isolated Ag(ads) at step B (triangular microfacet) of Mg(0001)
functional: RPBE
remark: the same calculation in r2SCAN+rVV10 missed its lab check on barriers; the adatom is metastable, as it's lower once it enters or rearranges the surface
diffusion barrier for hops on the terrace above the step: 0.042 eV
step-edge diffusion barrier (hopping along the step's foot): 0.228 eV
E$_{a}$ for step descent by hopping (initial state at the upper step edge): 0.159 eV
saddle-point energy for hopping down the step relative to the terrace-diffusion saddle point: 0.011 eV
E$_{a}$ for step descent by exchange (initial state at the upper step edge): 0.052 eV
additional step-edge barrier for exchange descent, taken as descent saddle energy minus terrace saddle energy: -0.095 eV

B4 Al$_{0.75}$Sc$_{0.25}$N with 2.08% cation deficiency and 2.08% nitrogen deficiency in the form of charge-compensating vacancies, stress-free, one quasi-random Al35Sc12N47 cell, uniform polarization reversal through the layered hexagonal structure
functional: PBEsol
remark: not checked against measurements
polarization reversal barrier: 62.0 meV per formula unit
energy offset of the reversed-polarization state from the starting state, without dopant migration: 2.1 meV per formula unit